DFT results

MgZnSiO4 [Imma], B substituting for Si, 1 in 8 by LDA -> net magnetic moment of the simulation cell (spin only) 0.964 μB, highest spin magnetic moment among all atomic sites 0.092 μB
Ga<sub>2</sub>In<sub>4</sub>P<sub>3</sub>Sb<sub>3</sub> [P3m1], Ti<sub>Ga</sub> (next to 4 P), Ti doping level: 25% by LDA -> net magnetic moment of the simulation cell (spin only) 0.979 μB, highest spin magnetic moment among all atomic sites 0.730 μB
CdCl<sub>8</sub>Li<sub>4</sub>Na<sub>2</sub> [I4/mmm], neutral Cd<sub>Na</sub>, 30-site supercell by GGA-PBE (remark: doubtful: the moment doesn't fit the electron count, so bands are partly filled on this k-mesh) -> net magnetic moment of the simulation cell (spin only) 0.778 μB, highest spin magnetic moment among all atomic sites 0.265 μB
Zr3Si3N8 [R3], neutral N vacancy (next to 3 Si), 28-atom cell by LDA -> net magnetic moment of the simulation cell (spin only) 0.923 μB, highest spin magnetic moment among all atomic sites 0.184 μB
HfTiO4 [P21/m], neutral Hf vacancy, 24-atom cell by GGA-PBE -> net magnetic moment of the simulation cell (spin only) 4 μB
MoO<sub>6</sub>W [P4/nmm], neutral V<sub>O</sub> (next to 1 Mo), 32-site supercell by GGA-PBEsol (remark: doubtful) -> net magnetic moment of the simulation cell (spin only) 0.218 μB, highest spin magnetic moment among all atomic sites 0.017 μB
Ga<sub>2</sub>NP [P3m1], neutral V<sub>P</sub> (site 1 of 3), 36-site supercell by GGA-PBE (remark: doubtful: the moment doesn't fit the electron count, so bands are partly filled on this k-mesh) -> net magnetic moment of the simulation cell (spin only) 0.875 μB, highest spin magnetic moment among all atomic sites 0.067 μB
WMoS3Se [P3m1], P substituting for S (site 3 of 3), 16.7% P by r²SCAN (remark: doubtful) -> net magnetic moment of the simulation cell (spin only) 0.329 μB, highest spin magnetic moment among all atomic sites 0.118 μB
AlGa<sub>2</sub>N<sub>3</sub> [P6<sub>3</sub>mc], neutral V<sub>Ga</sub> (site 2 of 2), 36-site supercell by LDA -> net magnetic moment of the simulation cell (spin only) 3 μB, highest spin magnetic moment among all atomic sites 0.270 μB
Ge<sub>5</sub>N<sub>8</sub>Sn [R-3m], Ga<sub>Ge</sub> (4-fold site), Ga doping level: 20% by PBEsol+D3(BJ) -> net magnetic moment of the simulation cell (spin only) 0.982 μB, highest spin magnetic moment among all atomic sites 0.071 μB
stishovite (silicon dioxide), N<sub>O</sub>, 12.5% N doping, +1% biaxial strain in the (001) plane by LDA (VWN) (remark: doubtful: the moment doesn't fit the electron count, so bands are partly filled on this k-mesh) -> net magnetic moment of the simulation cell (spin only) 0.880 μB, highest spin magnetic moment among all atomic sites 0.478 μB
CaPbS<sub>2</sub> [R-3m], Cu<sub>Ca</sub>, 1 in every 7 substituted by GGA-PBEsol (remark: doubtful: the moment doesn't fit the electron count, so bands are partly filled on this k-mesh) -> net magnetic moment of the simulation cell (spin only) 0.658 μB, highest spin magnetic moment among all atomic sites 0.205 μB
GeO<sub>8</sub>SiZr<sub>2</sub> [I-4], neutral V<sub>Zr</sub> (site 1 of 2), 24-site supercell by WC -> net magnetic moment of the simulation cell (spin only) 4 μB, highest spin magnetic moment among all atomic sites 0.599 μB
MoSTe [P-3m1], N substituting for S, under -0.8% of biaxial strain in the (0001) plane (on the ordered crystal's own axes), 1 in 8 by PBE+D3(BJ) (remark: doubtful) -> net magnetic moment of the simulation cell (spin only) 0.108 μB, highest spin magnetic moment among all atomic sites 0.021 μB
LaNb<sub>2</sub>O<sub>8</sub>Y [C2], Ti<sub>Nb</sub> (site 2 of 2), 1 in every 4 substituted by r²SCAN -> net magnetic moment of the simulation cell (spin only) 1 μB, highest spin magnetic moment among all atomic sites 0.152 μB
Sc4InN5 [Immm], neutral N interstitial, 30-atom cell by GGA-PBEsol -> net magnetic moment of the simulation cell (spin only) 1 μB, highest spin magnetic moment among all atomic sites 0.264 μB
P<sub>4</sub>Sr<sub>3</sub> [Cc], S<sub>P</sub> (8-fold site), 1 in every 16 substituted by r²SCAN -> net magnetic moment of the simulation cell (spin only) 0.998 μB, highest spin magnetic moment among all atomic sites 0.184 μB
AsIn<sub>5</sub>Sb<sub>4</sub> [I-4m2], Ti<sub>In</sub> (site 3 of 3), Ti doping level: 10% by LDA (remark: doubtful: the moment doesn't fit the electron count, so bands are partly filled on this k-mesh) -> net magnetic moment of the simulation cell (spin only) 0.556 μB, highest spin magnetic moment among all atomic sites 0.594 μB
HfSnS4 [P-3m1], Bi substituting for Sn, 1 in 4 by PBE+D3(BJ) (remark: doubtful) -> net magnetic moment of the simulation cell (spin only) 0.101 μB, highest spin magnetic moment among all atomic sites 0.011 μB
zinc-blende CdSe [F-43m], neutral Cd vacancy, 32-atom cell by GGA-PBEsol (remark: doubtful: the moment doesn't fit the electron count, so bands are partly filled on this k-mesh) -> net magnetic moment of the simulation cell (spin only) 0.757 μB, highest spin magnetic moment among all atomic sites 0.043 μB
GaInO<sub>3</sub> [R3c], Cd<sub>In</sub>, Cd doping level: 25% by SCAN -> net magnetic moment of the simulation cell (spin only) 1 μB, highest spin magnetic moment among all atomic sites 0.103 μB
chalcopyrite ZnSiP2 [I-42d], neutral Zn vacancy, 32-atom cell by GGA-PBE (remark: doubtful: the moment doesn't fit the electron count, so bands are partly filled on this k-mesh) -> net magnetic moment of the simulation cell (spin only) 0.593 μB, highest spin magnetic moment among all atomic sites 0.058 μB
Cd<sub>2</sub>SeTe [R3m], Bi<sub>Cd</sub> (next to 1 Se and 3 Te), 1 in every 14 substituted by r²SCAN (remark: doubtful: the moment doesn't fit the electron count, so bands are partly filled on this k-mesh) -> net magnetic moment of the simulation cell (spin only) 0.575 μB, highest spin magnetic moment among all atomic sites 0.189 μB
Zn<sub>3</sub>TeO<sub>6</sub> (zinc orthotellurate) [R3], Fe<sub>Zn</sub> (site 1 of 3), Fe doping level: 16.7% by LAK (remark: doubtful: the moment doesn't fit the electron count, so bands are partly filled on this k-mesh) -> net magnetic moment of the simulation cell (spin only) 4.106 μB, highest spin magnetic moment among all atomic sites 3.916 μB